First-principles data

Calculations on SrCu2O3 (Cmmm) with LDA yield a mean density of states in a window of roughly ±0.2 eV centred on E<sub>F</sub> of 0.311 states/eV per atom. With HSE06, we obtain for nickel ditelluride (NiTe<sub>2</sub>) (P6<sub>3</sub>/mmc, No. 194) a mean density of states in a window of roughly ±0.2 eV centred on E<sub>F</sub> of 0.420 states/eV per atom. Calculations on Mn<sub>3</sub>FeNi<sub>4</sub> (P4/mmm, No. 123) with PBEsol yield a mean density of states in a window of roughly ±0.2 eV centred on E<sub>F</sub> of 0.795 states/eV per atom, a degree of spin polarisation around E<sub>F</sub> of -45.88 %, a maximum local spin moment of 3.394 μB, an orbital moment of the most magnetic element of 0.011 μB, an isotropic shear modulus μ (Hill approximation) of 62.20 GPa and an E<sub>Hill</sub> of 166.8 GPa. Calculations on Nb<sub>6</sub>AgHg<sub>3</sub> (Amm2, No. 38) with LDA yield a mean density of states in a window of roughly ±0.2 eV centred on E<sub>F</sub> of 0.596 states/eV per atom. With LDA+SOC, we obtain for Ni<sub>2</sub>SSe<sub>2</sub> (R-3m, No. 166) (at p = 1.5 GPa) a mean density of states in a window of roughly ±0.2 eV centred on E<sub>F</sub> of 0.605 states/eV per atom. With r²SCAN-L, we obtain for tetragonal TiRh (+2% (001) biaxial strain) a mean density of states in a window of roughly ±0.2 eV centred on E<sub>F</sub> of 1.368 states/eV per atom, an average v<sub>F</sub> of 3.338 10⁵ m/s and an average of the two in-plane principal stresses (tension taken as positive) of 2.138 GPa. With PBEsol+SOC, we obtain for NpCuPO (P4/nmm, No. 129) a mean density of states in a window of roughly ±0.2 eV centred on E<sub>F</sub> of 1.274 states/eV per atom, a maximum local spin moment of 2.784 μB and a maximum absolute site-resolved orbital moment m<sub>orb</sub> of 2.316 μB. Calculations on Hf<sub>6</sub>CN<sub>2</sub> (P-31m, No. 162) with HSE06 yield a mean density of states in a window of roughly ±0.2 eV centred on E<sub>F</sub> of 0.587 states/eV per atom. Calculations on NiPd<sub>2</sub>Fe (P4/mmm, No. 123) (+2% (001) biaxial strain) with WC yield a mean density of states in a window of roughly ±0.2 eV centred on E<sub>F</sub> of 0.828 states/eV per atom, an average v<sub>F</sub> of 2.840 10⁵ m/s, a degree of spin polarisation around E<sub>F</sub> of -65.01 % and a maximum local spin moment of 3.196 μB. Calculations on AsP<sub>3</sub> (R3m, No. 160) ((0001) in-plane biaxial strain of -2.25%, no out-of-plane cell relaxation) with LDA yield a mean density of states in a window of roughly ±0.2 eV centred on E<sub>F</sub> of 0.241 states/eV per atom and an average v<sub>F</sub> of 6.323 10⁵ m/s. Calculations on rhombohedral bismuth (sheared by +2.25% between the [1-100] and [11-20] axes) with WC (remark: doubtful: the k-mesh, or the interpolation on it, may be too coarse) yield a mean density of states in a window of roughly ±0.2 eV centred on E<sub>F</sub> of 0.119 states/eV per atom. With HSE06, we obtain for NiPd<sub>2</sub>Sn<sub>4</sub> (Cm, No. 8) (-1.5% (010) biaxial strain) a mean density of states in a window of roughly ±0.2 eV centred on E<sub>F</sub> of 0.304 states/eV per atom.